DFT-PBEsol run on Fe3O4 (Cmcm), P substituting for O (site 2 of 3), 1 in 24 finished: lattice constant a = 2.708 Å, lattice constant b = 9.733 Å, lattice constant c = 9.983 Å, mean distance from the doped site to its 4 nearest neighbours = 2.151 Å, change in volume per atom = 0.702 %
DFT-r2SCAN run on TiAu9 (C2/m) finished: lattice constant a = 9.146 Å, lattice constant b = 4.060 Å, lattice constant c = 9.326 Å
DFT-r2SCAN run on Sn3Ge3Si8 (R3m, #160) finished: lattice constant a = 4.054 Å, lattice constant c = 69.72 Å
DFT-r2SCAN run on antiperovskite Ni3InN, Zn atom occupying an In lattice site, sublattice concentration 1/8 finished: lattice constant a = 3.823 Å, mean distance from the doped site to its 12 nearest neighbours = 2.664 Å, change in volume per atom = -1.078 %
DFT-r2SCAN run on HfRuGe (Cc) finished: lattice constant a = 10.04 Å, lattice constant b = 11.59 Å, lattice constant c = 6.732 Å
DFT-r2SCAN run on LaYO2Te (I4mm), S substituting for Te, 1 in 5 finished: lattice constant a = 3.997 Å, lattice constant c = 12.79 Å, mean distance from the doped site to its 22 nearest neighbours = 3.753 Å, change in volume per atom = -1.743 %
DFT-r2SCAN run on CaLa3Pd12 (P4/mmm, #123) finished: lattice constant a = 4.182 Å, lattice constant c = 16.70 Å
DFT-r2SCAN run on Sr2Rh3PtGa4 (P-4m2, #115) finished: lattice constant a = 4.304 Å, lattice constant c = 10.29 Å
DFT-r2SCAN run on wurtzite-derived zinc silicon nitride, Ru atom occupying a Zn lattice site, Ru doping level: 25% finished: lattice constant a = 5.226 Å, lattice constant b = 6.411 Å, lattice constant c = 5.009 Å, mean distance from the doped site to its 4 nearest neighbours = 2.167 Å, change in volume per atom = 2.071 %
DFT-r2SCAN run on SrMg2Cu2Sn2 (R-3m, #166), Ag atom occupying a Mg lattice site, sublattice concentration 1/8 finished: lattice constant a = 4.514 Å, lattice constant c = 26.67 Å, mean distance from the doped site to its 10 nearest neighbours = 2.914 Å, change in volume per atom = -0.671 %
DFT-r2SCAN run on ordered Mg0.5Cd0.5Te (Pmc21, #26), Bi atom occupying a Mg lattice site, sublattice concentration 1/8 finished: lattice constant a = 4.639 Å, lattice constant b = 8.021 Å, lattice constant c = 7.594 Å, mean distance from the doped site to its 4 nearest neighbours = 3.151 Å, change in volume per atom = 2.284 %
DFT-r2SCAN run on NbO (Pm-3m), Li substituting for Nb, 16.7% Li finished: lattice constant a = 4.174 Å, mean distance from the doped site to its 4 nearest neighbours = 2.101 Å, change in volume per atom = -3.104 %
DFT-r2SCAN run on ordered Zr0.625Ti0.375N (P2/m, #10) finished: lattice constant a = 5.473 Å, lattice constant b = 3.159 Å, lattice constant c = 10.45 Å
DFT-r2SCAN run on ordered Mg0.5Cd0.5S (P3m1, #156), Ag atom occupying a Cd lattice site (site 2 of 3), sublattice concentration 1/9 finished: lattice constant a = 4.076 Å, lattice constant c = 19.94 Å, mean distance from the doped site to its 4 nearest neighbours = 2.502 Å, change in volume per atom = -0.529 %
r2SCAN+D3(BJ) run on HfPt2S3Se3 (P3m1, #156) finished: lattice constant a = 3.641 Å, lattice constant c = 16.45 Å
DFT-r2SCAN run on SrCoGe2 (R-3m, #166) finished: lattice constant a = 4.041 Å, lattice constant c = 17.07 Å
r2SCAN+D3(BJ) run on orthorhombic silicon diphosphide (Pnma, #62) finished: lattice constant a = 10.11 Å, lattice constant b = 3.434 Å, lattice constant c = 14.03 Å
DFT-r2SCAN run on B2 YAl finished: lattice constant a = 3.602 Å; vs measured: a = 3.754 Å (CsCl type, 298 K)
DFT-r2SCAN run on Ti2AgAl3 (P3m1, #156) finished: lattice constant a = 2.923 Å, lattice constant c = 13.52 Å
DFT-r2SCAN run on Nb3Cr (Fm-3m, #225) finished: lattice constant a = 6.389 Å, density = 8.423 g/cm³, mean distance to the nearest neighbour = 2.766 Å, shortest distance between two atoms = 2.766 Å
DFT-r2SCAN run on TaMoSi (Pnma) finished: lattice constant a = 6.798 Å, lattice constant b = 3.367 Å, lattice constant c = 8.057 Å, density = 10.98 g/cm³, mean distance to the nearest neighbour = 2.516 Å, shortest distance between two atoms = 2.462 Å
DFT-r2SCAN run on HfMo2N3 (P6322, #182) finished: lattice constant a = 5.055 Å, lattice constant c = 5.738 Å
DFT-HSE06 run on K5H4F (Immm), O substituting for F, 1 in 5 finished: lattice constant a = 3.974 Å, lattice constant b = 5.606 Å, lattice constant c = 19.79 Å, mean distance from the doped site to its 6 nearest neighbours = 2.802 Å, change in volume per atom = 0.582 %
DFT-PBEsol run on LaScZn4 (F-43m, #216), Zr atom occupying a Sc lattice site, sublattice concentration 1/4 finished: lattice constant a = 7.579 Å, mean distance from the doped site to its 16 nearest neighbours = 3.169 Å, change in volume per atom = -0.256 %